Computed values

Formula, Symmetry, Case, Theory, Result
Fr2MoOCl5(100) slab, I4mm, d_slab = 3.6 Å, r2SCAN meta-GGA, net magnetic moment μ 0.1 μ_B/atom
LaYAuSi3, Fmmm, "neutral Si-on-Au antisite, 24-atom cell", HISS+SOC, DOS within ~0.4 eV of EF 0.265 states/eV per atom